Computed values

Calculations on Rb3Ag2SnCl9 (P-3m1) with r2SCAN+rVV10 yield an energy of formation of -1.54 eV/atom.
Calculations on Ti3Ni2Ir2 (C2/m) with r²SCAN yield an interband ε2 (3 eV) of 25 and an interband ε2 (5 eV) of 11.